Formula, Symmetry, Case, Theory, Remark, Result, measured
ordered In0.5Ga0.5Se, "R-3m, #166", -, HISS, -, density of states within about 0.4 eV of the Fermi level 0.116 states/eV per atom, -
Be2Si2P3Sb, "C2, #5", in the Be2Si2P3As lattice, r2SCAN meta-GGA, -, shear modulus (Hill average) 71.65 GPa; Young's modulus (Hill average) 177.5 GPa; Poisson's ratio (Hill average) 0.239; longitudinal speed of sound in a polycrystal 7.741 km/s; transverse speed of sound in a polycrystal 4.535 km/s, -
intermetallic LiTbNiSn, "F-43m, #216", -, GGA-PBEsol, -, formation energy -0.6 eV per atom, -
ordered Si0.3Ge0.7, "I-4m2, #119", under uniaxial strain of +2.4% in the [100] direction, HSE06 hybrid DFT, -, volume 22 Å³ per atom, -
osmium oxide (Os9O10), "P-1, #2", -, GGA-PBEsol, -, density of states within about 0.4 eV of the Fermi level 0.606 states/eV per atom; shear modulus (Hill average) 71.85 GPa; Young's modulus (Hill average) 195.7 GPa; Poisson's ratio (Hill average) 0.362; longitudinal speed of sound in a polycrystal 4.800 km/s; transverse speed of sound in a polycrystal 2.232 km/s, -
C8H26Al2N4, "P-1, #2", -, rVV10, doubtful: the cell isn't fully relaxed, volume 8 Å³ per atom, -
intermetallic Ir2Ag3Cu2, "C2/m, #12", -, MACE-MPA-0 (machine-learned potential), -, lowest optical phonon at the zone centre (negative if imaginary) 67.78 cm⁻¹, -
NiAs-type AlAs, P63/mmc, -, r2SCAN meta-GGA, -, lattice constant a 3.761 Å; lattice constant c 5.901 Å; density 4.681 g/cm³; mean distance to the nearest neighbour 2.625 Å; shortest distance from Al to its first shell of neighbours 2.625 Å; longest distance from Al to its first shell of neighbours 2.625 Å, AlAs (phase not stated): density 3760 kg/m³ (4 K)
magnesium mercury zinc sulfide (MgHgZn2S4), "I-42m, #121", -, GLLB-SC, -, hole mass (harmonic mean over directions) 0.498 m_e, -
C5FeSe5, "C2/c, #15", (100) plane strained biaxially by +1%, r2SCAN+rVV10, -, lattice constant a 13.48 Å; lattice constant b 7.759 Å; lattice constant c 11.47 Å; density 3.114 g/cm³; mean distance to the nearest neighbour 1.692 Å; shortest distance from C to its first shell of neighbours 1.681 Å, -
C5H14ClN3, "P2_1/c, #14", pressurized to 8 GPa, HSE06+D3, -, calculated band gap 5.7 eV, -
intermetallic HfAg8, "I4/mmm, #139", -, SevenNet-0 (machine-learned potential), -, elastic constant C44 28.10 GPa; Poisson's ratio (Hill average) 0.398; longitudinal speed of sound in a polycrystal 3.371 km/s; transverse speed of sound in a polycrystal 1.386 km/s; elastic Debye temperature 177.3 K, -
MnFe11Pt2Pd2, Amm2, -0.8% biaxial strain in the (100) plane, GGA-PBEsol, -, "density of states within about 0.4 eV of the Fermi level 1.125 states/eV per atom; spin polarisation near the Fermi level -33.08 %; largest spin moment on one atom 3.188 μB; energy relative to the unstrained cell 1.024 meV/atom; mean in-plane stress, positive in tension -1.749 GPa", -
intermetallic Ir2Co3Ag, "P3m1, #156", -, OFR2, -, net magnetic moment 1.1 μB per atom, -
intermetallic FePt6Ag, "P4/mmm, #123", -, MACE-MPA-0 (machine-learned potential), -, elastic constant C44 93.69 GPa; Poisson's ratio (Hill average) 0.348; longitudinal speed of sound in a polycrystal 4.150 km/s; transverse speed of sound in a polycrystal 2.004 km/s; elastic Debye temperature 269.5 K, -
nickel tungsten phosphide (NiWP2), "P6_3/mmc, #194", -, PBEsol+DMFT, -, calculated band gap 0.0 eV, -